{"compound": "AgCu2I4", "space_group": "I-4", "method": "HSE06", "near-Fermi-level density of states (DOS, window half-width ≈ 0.4 eV) [states/eV per atom]": 0.620}